Q: What does harmonic transition-state theory on optB88-vdW//rev-vdW-DF2 give for the reaction CpH* → (Cp)* + H* on Si-terminated MnP-type RhSi(011) (axes b < a < c) (remark: the same calculation in rev-vdW-DF2 missed its lab check on barriers)?
A: The log₁₀ of the forward rate constant kf (s⁻¹) at 200 °C is 2.9, the log₁₀ of the forward rate constant kf (s⁻¹) at 300 °C is 4.7, the log₁₀ of the forward rate constant kf (s⁻¹) at 400 °C is 6.1, the log10 of the site-normalized backward rate constant in s⁻¹ at unit coverages, 300 °C is 6.1 and the log10 of the fraction of gas-phase collisions with the surface that lead to reaction at 300 °C is 0.0.

Q: What does TASK on r²SCAN geometries give for GaAs (F-43m) with Zn replacing 1.56% of the Ga atoms (3.4×10²⁰ cm⁻³) (periodically doped with neutral impurities, r2SCAN cell parameters from before doping, excluding SOC) (remark: not checked against measurements)?
A: The EV − EF is 0.147 eV and the E_CBM − EF is 1.667 eV.

Task: estimate the rev-vdW-DF2 result for SiOCH₃* → CH₃O* + Si* on the (101̄2) face of NbSi₂ terminated by Si (remark: this method missed its lab check).
Answer: forward activation barrier from the adsorbed reactant 0.88 eV

Q: What does PBE0-D3(BJ)/SMD//B3LYP-D4 with 12 explicit outer waters give for the uptake of one C₂H₅NO₂ molecule by [TaO(OH)₃(H₂O)₂](aq) to produce [TaO(C₂H₄NO₂)(OH)₂(H₂O)](aq) with loss of 2 H₂O (ligand, in any protonation state: glycinate) (remark: not checked against measurements, and ωB97M-V/SMD's mean absolute error on binding constants is 1.8 log units)?
A: The log10 equilibrium constant (25 °C) is 3.5.

Task: estimate the r²SCAN+SOC + Boltzmann transport with a constant relaxation time result for RhSn₂ (I4/mcm, no. 140) (DFT-r2SCAN optimised crystal structure) (remark: the same calculation in r2SCAN missed its lab check on Hall coefficients for a constant mean free path).
Answer: 295 K ordinary Hall coeff. (low field, B along a, − for electrons, + for holes) 3.83 ×10⁻¹⁰ m³/C, normal Hall coefficient at 295 K in a weak magnetic field parallel to c (negative for n-type conduction) -0.269 ×10⁻¹⁰ m³/C and directional mean of the ordinary Hall coefficient for ωcτ ≪ 1 at 295 K (RH < 0 for electrons) 2.47 ×10⁻¹⁰ m³/C

Q: What does rev-vdW-DF2//r²SCAN+rVV10 give for the reaction O-H* + Mo(NtBu)2(NMe2)2 → O-Mo(NtBu)(NHtBu)(NMe2)2* (Mo(NtBu)2(NMe2)2 = bis(tert-butylimido)bis(dimethylamido)molybdenum) on amorphous Al₂O₃ with 7.2 OH/nm² (2.22 nm² surface unit cell) (remark: r2SCAN+rVV10 missed its lab check on barriers; a lower path may exist; a proton moves first, over the path's highest saddle; includes a surface proton's move; one patch of a glass that a learned potential made; the slab has a lower form)?
A: The activation barrier from the adsorbed state is 0.01 eV.

Task: estimate the HSE06 on r²SCAN geometries result for a Zn atom (neighbours O at 1.91, 1.98 and 2.00 Å; nearest metal Zn at 2.84 Å; 2.47 Å from the defect) at an O vacancy (charge +1; the missing O was bonded to 4 Zn; nearest metals Zn at 1.8 Å, Zn at 2.1 Å, Zn at 2.3 Å, Zn at 2.5 Å and Zn at 3.4 Å) in amorphous Ga-Zn oxide (Ga:Zn = 1:5) (remark: not checked against measurements; a learned potential made the glass; the isotropic part lacks core polarization; this form is never the stable one in HSE06).
Answer: zinc-67 isotropic hyperfine constant 80.0 MHz, ⁶⁷Zn HFC tensor principal value of least magnitude 72.9 MHz, ⁶⁷Zn hyperfine principal value (intermediate in magnitude) 75.6 MHz and largest-magnitude principal component of the zinc-67 hyperfine interaction 91.6 MHz

Q: What does PBEsol (partly with r²SCAN force constants) + T-matrix and Boltzmann transport give for the point defect As(B) in c-BN (defect charge +2, carrier-phonon scattering not included) (remark: the same calculation in r2SCAN missed its lab check on dopants that give free carriers; the defect's scattering is probably a little low; from a small supercell, whose images affect the defect strongly)?
A: The defect concentration nd that lowers κL by 10% at 300 K is 2.7e+18 cm⁻³ and the defect concentration nd that lowers κL by 50% at 300 K is 5.8e+19 cm⁻³.

Task: estimate the DD-PBE0 on HSE06 geometries result for La on Zr's site in monoclinic ZrO2 (P21/c) (charge 0, spin 1/2, about C1 symmetry, nucleus: Zr with 7 O at 2.03 to 2.33 Å, 3.93 Å from the atom with the most spin) (remark: a lower, rearranged state exists; the isotropic part is numerically unsure by about 3 MHz; the isotropic part lacks core polarization).
Answer: isotropic hyperfine parameter a for zirconium-91 -6.05 MHz

Task: estimate the RPBE + harmonic transition-state theory on rescaled r²SCAN geometries and vibrations result for an additional O atom in a-TiSi (average over structural realizations, tunnelling omitted) (remark: not checked against measurements; a site's energy may be too low, if the glass itself settled; a most stable site has a host atom moved to another place, and a lower one may have been missed; for H in metallic glasses such barriers are mostly above the measured ones; a learned potential made the glass; may be off by several orders of magnitude).
Answer: common logarithm of the diffusion coefficient D (m² s⁻¹) at 25 °C -37.5, common logarithm of the diffusion coefficient D (m² s⁻¹) at 100 °C -31.2 and common logarithm of the diffusion coefficient D (m² s⁻¹) at 400 °C -20.2

Task: estimate the B3LYP-D4/C-PCM result for Si nitride Si-N scission by H₃PO₄ (Si(OH)₃-NH₂ cluster, aqueous phase) (2 additional explicit water molecules, 1 M etchant, associative mechanism) (remark: this method missed its lab check; ωB97M-V's Si-N barriers are far below those from measured etch rates).
Answer: free energy difference at 25 °C between the two points that fix the ωB97M-V barrier (upper minus lower) 18.5 kJ mol⁻¹

Task: estimate the transition-state theory on optB88-vdW//r²SCAN+rVV10 result for the reaction BuCHCH2 → C6H11* + H* (by C-H scission; BuCHCH2 = 1-hexene) on clean (111) surface of copper (in-plane cell area 0.88 nm², pressure of the gas 10 Pa) (remark: r2SCAN+rVV10 missed its lab check on sticking probabilities).
Answer: activation energy for reaction out of the adsorbed state from the Arrhenius equation at 250 °C 0.94 eV, base-10 logarithm of the unimolecular rate constant from the adsorbed state in s⁻¹ at 250 °C 3.7, decadic logarithm of the reverse reaction rate constant, k in s⁻¹, at 250 °C 7.7 and log10 of the reactive uptake coefficient at 250 °C -7.1

Q: What does RPBE + harmonic transition-state theory on rescaled rev-vdW-DF2 geometries and vibrations give for C diffusion into the Rh(111) surface (starting at the energetically preferred surface site and ending at the preferred site in the first 2.15 Å below the surface, 1.8 C atoms/nm²)?
A: The log10 of the rate coefficient in 1/s at 200 °C is 2.4, the log10 of the rate coefficient in 1/s at 300 °C is 4.3 and the log10 of the rate coefficient in 1/s at 400 °C is 5.6.

Q: What does HSE06 give for interstitial H near the interface of SiO2 on the polar faces of Al0.25Ga0.75N (4.8 Å into the Al0.25Ga0.75N from interface 2, the N face, (000-1), of Al0.25Ga0.75N against SiO2, bonded to 1 N at charge +1, bonded to 2 Al + 1 Ga at charge -1, Fermi level at the VBM of Al0.25Ga0.75N, against H2 molecules) (remark: one site in one model; not checked against measurements)?
A: The formation energy for a defect charge of +1 is -1.08 eV, the formation energy for a defect charge of 0 is 2.93 eV and the formation energy for a defect charge of -1 is 4.82 eV.

Q: What does HSE06 give for substitutional defect Ti_W in an unsupported 2H-WS₂ sheet one monolayer thick (remark: the spin is unsure; may be a broken-symmetry spin state; such sites, shapes and spins missed their lab check)?
A: The total magnetic moment (spin only) in charge state 0 is 0.0 μ_B.

Q: What does HSE06 give for the nitrogen-on-oxygen substitutional defect in InGaZnO₄ (amorphous) (on the oxygen site formerly bound to gallium at 1.85 Å, zinc at 2.05 Å and indium at 2.16 and 2.55 Å) (remark: a learned potential made the glass; not checked against measurements, and a related check on crystals missed; a single hole may be bound too weakly; one site in one model)?
A: The (+1/0) charge transition level below the CBM is 0.85 eV, the (0/-1) charge transition level below the CBM is 0.81 eV, the (+1/0) charge transition level above the VBM is 1.54 eV and the (0/-1) charge transition level above the VBM is 1.57 eV.